{"formula": "amorphous In-Ga oxide (In:Ga = 2:1)", "case": "hydroxyl's O at interstitial H (charge +1)", "xc": "r²SCAN with half a core hole", "remark": "such values missed their lab check; a learned potential made the glass; some sites include a lasting rearrangement of the glass", "1σ spread of the O K-edge absorption centroid over 33 sites [eV]": 0.35, "centre of gravity of the oxygen K-edge absorption spectrum over 528–548 eV, with 1 eV broadening and calibration to the measured peak of ZnO, averaged across the 7 sites with 2 In as bonded neighbours [eV]": 539.82, "mean O K-edge absorption centroid energy of the 4 O atoms bonded to 2 In and 1 Ga (window 528–548 eV, broadening 1 eV, energy scale calibrated to the measured peak of ZnO) [eV]": 539.98, "centre of gravity of the oxygen K-edge absorption spectrum over 528–548 eV, with 1 eV broadening and calibration to the measured peak of ZnO, averaged across the 11 sites with 3 In as bonded neighbours [eV]": 539.98, "mean O K-edge absorption centroid energy of the 3 O atoms bonded to 1 In and 1 Ga (window 528–548 eV, broadening 1 eV, energy scale calibrated to the measured peak of ZnO) [eV]": 540.19, "mean O K-edge absorption centroid energy of the 7 O atoms bonded to 1 In and 2 Ga (window 528–548 eV, broadening 1 eV, energy scale calibrated to the measured peak of ZnO) [eV]": 540.42}